DFT results

According to r2SCAN, Ga4Ti5(11-22) (P6_3/mcm, hexagonal) has an E_vac − E_F of 4.2 eV.

According to r2SCAN, B2CoW2(1 1 2) (Immm, orthorhombic) (treated as non-magnetic) has an E_vac − E_F of 5.0 eV.

According to r2SCAN, HgNi2Tm6(1 0 1) (Immm, orthorhombic) (treated as non-magnetic) has an E_vac − E_F of 3.5 eV.

According to r2SCAN, the (110) surface of Ni3Zn (I4/mmm) has an E_vac − E_F of 4.3 eV.